SrCuF4 (I41/a) by SOGGA -> largest spin moment on one atom 0.702 μB
monoclinic CuCoP2O7 (No. 5), at 16 GPa by LDA+U -> largest spin moment on one atom 2.709 μB